Computed values

According to r2SCAN+rVV10, tetrakis(dimethylamido)hafnium adsorbed on a full inhibitor layer of butylphosphonic acid (bound by BuPO3H2 → PC4H10O3* + ½ H2; 5.9 per nm²) on clean Mo(110) (supercell area of 1.54 nm²) has a shortest H(molecule)–H(inhibitor) distance of 2.23 angstrom, a Δz of the precursor's Hf from the undisturbed layer's top heavy atom, positive above it of 4.2 angstrom and a net molecular charge in the adsorbed state (Bader partitioning) of 0.01 e.
According to r2SCAN+rVV10, bis(tert-butylimido)bis(dimethylamido)molybdenum adsorbed on a full inhibitor layer of pyridine (bound by pyridine → C5H4N* + ½ H2; 4.5 per nm²), less one molecule per cell, on bare TiN(100) slab (supercell area of 1.78 nm²) has a shortest H(molecule)–H(inhibitor) distance of 2.21 angstrom, a Δz of the precursor's Mo from the undisturbed layer's top heavy atom, positive above it of 3.4 angstrom and a net molecular charge in the adsorbed state (Bader partitioning) of 0.01 e.
At the r2SCAN+rVV10 level, tetrakis(dimethylamido)titanium adsorbed on a full inhibitor layer of butanethiol (bound by BuSH → C4H9S* + ½ H2; 5.7 per nm²) on bare Ru(0001) (1.57 nm² cell) shows a shortest H(molecule)–H(inhibitor) distance of 2.25 angstrom, a Δz of the precursor's Ti from the undisturbed layer's top heavy atom, positive above it of 3.5 angstrom and a net molecular charge in the adsorbed state (Bader partitioning) of 0.02 e.
At the r2SCAN+rVV10 level, bis(tert-butylimido)bis(dimethylamido)molybdenum adsorbed on a full inhibitor layer of butanal (bound by butanal → C4H7O* + ½ H2; 4.0 per nm²) on bare W(110) (1.48 nm² cell) shows a shortest H(molecule)–H(inhibitor) distance of 2.11 angstrom, a Δz of the precursor's Mo from the undisturbed layer's top heavy atom, positive above it of 3.0 angstrom and a net molecular charge in the adsorbed state (Bader partitioning) of 0.03 e.
According to r2SCAN+rVV10, tetrakis(dimethylamido)hafnium adsorbed on a full inhibitor layer of ethanol (bound by EtOH + OH* → C2H5O* + H2O; 5.9 per nm²), less one molecule per cell, on a-HfO2 (6.7 OH/nm²) (supercell area of 1.19 nm²) (remark: one patch of a glass that a learned potential made) has a shortest H(molecule)–H(inhibitor) distance of 2.15 angstrom, a Δz of the precursor's Hf from the undisturbed layer's top heavy atom, positive above it of 0.6 angstrom and a net molecular charge in the adsorbed state (Bader partitioning) of 0.00 e.
According to r2SCAN+rVV10, methoxo(methyl)bis(methylcyclopentadienyl)hafnium adsorbed on a full inhibitor layer of 3-hexyne (bound by hexyne → C6H9* + ½ H2; 2.7 per nm²) on clean Cu(111) (supercell area of 1.48 nm²) has a shortest H(molecule)–H(inhibitor) distance of 2.23 angstrom, a Δz of the precursor's Hf from the undisturbed layer's top heavy atom, positive above it of 3.0 angstrom and a net molecular charge in the adsorbed state (Bader partitioning) of 0.00 e.
At the r2SCAN+rVV10 level, bis(ethylbenzene)molybdenum adsorbed on a full inhibitor layer of (dimethylamino)trimethylsilane (bound by SiMe3(NMe2) + H* → SiC3H9* + C2H7N; 2.8 per nm²), less one molecule per cell, on amorphous SiO2 with 4.1 OH per nm² (1.45 nm² cell) (remark: one patch of a glass that a learned potential made; the slab has a lower form) shows a shortest H(molecule)–H(inhibitor) distance of 2.17 angstrom, a Δz of the precursor's Mo from the undisturbed layer's top heavy atom, positive above it of 1.2 angstrom and a net molecular charge in the adsorbed state (Bader partitioning) of 0.02 e.